Computed values

With PET-MAD-S 1.6 (machine-learned potential), we obtain for ordered Al$_{0.25}$In$_{0.75}$ (space group P6$_3$/mmc, No. 194) (remark: doubtful: the cell and its end members may not have kept one structure) a mixing energy relative to Al and In in the P63/mmc structure of 123.6 meV per atom.